| crystal | system | theory | remark | result |
|---|---|---|---|---|
| ZrCp(NMe2)3 adsorbed on bare GaN(10-10) | coverage 0.55 per nm², intact | rev-vdW-DF2//r2SCAN+rVV10 | not checked against measurements; partly dissociated, with a bond stretched by over 18% | adsorption energy E_ads (negative = exothermic) -3.26 eV |
| AlClF2 on Al-terminated NiAl(100) | - | optB88-vdW//rev-vdW-DF2 | the same calculation in rev-vdW-DF2 missed its lab check | E_ads (negative if bound) -2.80 eV; ΔEf [Al(s), HCl(g), HF(g), H2(g) reference] -6.61 eV |
| Mo(PF3)6 on Si-terminated Mo5Si3(110) | - | optB88-vdW//rev-vdW-DF2 | the same calculation in rev-vdW-DF2 missed its lab check | E_ads (negative if bound) -0.69 eV; ΔEf [Mo(s), HF(g), PH3(g), H2(g) reference] -13.08 eV |
| Ti(OiPr)4 adsorbed on bare wurtzite ZnO(10-10) | coverage 0.54 per nm², intact | RPBE-D3//r2SCAN+rVV10 | not checked against measurements | adsorption energy E_ads (negative = exothermic) -3.31 eV |
| TaBr5 adsorbed on Si-terminated TaSi2(10-12) precovered with 11.8 Si per nm² | 1.53 nm² cell | rev-vdW-DF2 | this method missed its lab check on clean surfaces | E_ads (negative if bound) -1.53 eV |
| GaMe3 adsorbed on GaAs(100)-(2×2), ending in As dimers with one H each | coverage 0.78 per nm², intact | RPBE-D3//r2SCAN+rVV10 | not checked against measurements | adsorption energy E_ads (negative = exothermic) -0.70 eV |
| CH3CH(CH3)NCHCHNC(CH2)CH3/NiSi(010) (Ni/Si-terminated, axis convention b < a < c) | - | r2SCAN+rVV10//rev-vdW-DF2 | the same calculation in rev-vdW-DF2 missed its lab check | E_ads (negative if bound) -4.74 eV; formation energy w.r.t. CH4(g) + NH3(g) + H2(g) 6.13 eV |
| AlHI2 adsorbed on Al/Cu-terminated θ-CuAl2(101) | - | r2SCAN+rVV10//rev-vdW-DF2 | the same calculation in rev-vdW-DF2 missed its lab check | E_ads (negative if bound) -2.03 eV; formation energy relative to Al(s), HI(g) and H2(g) -3.48 eV |